At the r2SCAN+rVV10 level, Ag3Tl3P2 (R-3m) shows a net magnetic moment of 0.0 μB per atom.

At the r2SCAN level, K2SrBe2F8 (R-3m, No. 166) shows a net magnetic moment of 0.0 μB per atom.

At the r2SCAN level, HfCoAl (Pnma, No. 62) shows a net magnetic moment of 0.0 μB per atom.

At the r2SCAN+rVV10 level, Li3Y2As2P (R-3m) shows a net magnetic moment of 0.0 μB per atom.

At the r2SCAN level, NaB3C (Pnma) shows a net magnetic moment of 0.0 μB per atom.

At the r2SCAN level, KWN2 (I-42d, No. 122) shows a net magnetic moment of 0.0 μB per atom.

At the r2SCAN level, TcMnAs (P4/nmm, No. 129) shows a net magnetic moment of 0.0 μB per atom.

According to r2SCAN, LiZn2InSe4 (I-4, No. 82) has a net magnetic moment of 0.0 μB per atom.

According to HSEsol, RbLiZn3S4 (R3m) has a net magnetic moment of 0.0 μB per atom.

According to HSEsol, Ba2SrWO6 (C2, No. 5) has a net magnetic moment of 0.0 μB per atom.

According to r2SCAN, Sr7Ti2O11 (I4/mmm, No. 139) has a net magnetic moment of 0.0 μB per atom.

At the r2SCAN+rVV10 level, SrCdSb2 (Pnma, No. 62) shows a net magnetic moment of 0.0 μB per atom.

According to r2SCAN+rVV10, CaNiGa2 (Cmcm) has a net magnetic moment of 0.0 μB per atom.

At the PBEsol level, Rh2RuO6 (P42/mnm, No. 136) shows a net magnetic moment of 0.0 μB per atom.

At the PBE level, Hg2SI2 (P3m1, No. 156) shows a net magnetic moment of 0.0 μB per atom.

According to r2SCAN+U+rVV10, Ti2Cl5 (Cm, No. 8) (remark: the magnetic order is undecided) has a net magnetic moment of 0.4 μB per atom.

According to r2SCAN, Na5BiO4 (P-1, No. 2) has a net magnetic moment of 0.0 μB per atom.

According to PBE, ErPdPt2 (P4/mmm, No. 123) (remark: 4f moments left out) has a net magnetic moment of 0.0 μB per atom.

According to PBE, Sr2BrClF2 (Pmma) has a net magnetic moment of 0.0 μB per atom.

At the PBE level, Ta3B4 (Immm, No. 71) shows a net magnetic moment of 0.0 μB per atom.

According to r2SCAN+rVV10, RbCa2BrCl4 (I4/mcm, No. 140) has a net magnetic moment of 0.0 μB per atom.

At the r2SCAN level, W2CoB2 (Immm, No. 71) shows a net magnetic moment of 0.0 μB per atom.

At the r2SCAN+U level, Cs3CoNbO5 (P21/m) shows a net magnetic moment of 0.0 μB per atom.

According to r2SCANh, Ba2TaMoO6 (Fm-3m) has a net magnetic moment of 0.0 μB per atom.